Computed values

InGa₂P₃ (No. 156)
functional: DFT (PBEsol)
calculated minimum direct energy gap: 0.937 eV